Calculated properties

crystal  theory  remark  E$_{th}$ (thermochemical, 0 K) [eV]
electron-attachment-induced cleavage of vapor-phase RhF$_2$Cl into neutral RhF$_2$ and the atomic chlorine anion  r2SCAN-D4//ωB97X-D3(BJ)  not checked against measurements  -1.01